At the r2SCAN meta-GGA level, a neutral Ag-on-In antisite (site 2 of 2) in NaAgIn2Te4 (I-4) (32-atom cell, from the pure elements) shows an E_form of 2.28 eV.
According to r2SCAN meta-GGA, a neutral C interstitial in HfTiC2 (P4/nmm) (32-atom cell, from the pure elements) has an E_form of 3.09 eV.
At the DFT-LDA level, a neutral vacant Hg site (site 1 of 3) in Hg3ZnSe2Te2 (Pm) (32-atom cell, chemical potentials of the pure elements) shows an E_form of 0.93 eV.
According to MACE-MPA-0 (machine-learned potential), a neutral vacant Cu site (site 3 of 3) in Ti5Cu3Al2 (P3m1) (40-atom cell, chemical potentials of the pure elements) has an E_form of 1.24 eV.
At the WC level, neutral S on the Pt site in platinum disulfide (Fd-3m) (sulfur-rich, 24 atoms/cell) (remark: doubtful: it includes the strain energy of another functional's geometry) shows an E_form of 1.11 eV.
At the DFT (PBEsol) level, the neutral Te self-interstitial in Pb3SeTe2 (P-1) (24-atom cell, chemical potentials of the pure elements) (remark: doubtful) shows an E_form of 1.96 eV.
At the r2SCAN meta-GGA level, a neutral vacant O site (next to 1 Ag, 1 Ni and 2 Pt) in AgNiPtO4 (Imma) (28-atom cell, chemical potentials of the pure elements) shows an E_form of 1.96 eV.
At the PET-OMat-S (machine-learned potential) level, a neutral vacant Si site in nickel disilicide (I4/mmm) (in-plane strain: -0.75% biaxial, plane: (001), cell size: 24 atoms, μ_Ni at the Ni-rich limit) shows an E_form of 0.31 eV.